Computed values

Crystal & System & Functional & Remark & Bader charge on the reacting Hf atom in the transition state [e] & Bader charge on the reacting O atom in the transition state [e] & Bader charge on the reacting B atom in the transition state [e] & Bader charge on the reacting Cl atom in the transition state [e] \\
\hline
amorphous HfO2 with 6.7 OH per nm² & reaction BCl3 → BCl2* + Cl*, 1.19 nm² cell & r2SCAN+rVV10 & one patch of a glass that a learned potential made; other bonds change too & 2.70 & -1.56 & 2.19 & -0.71 \\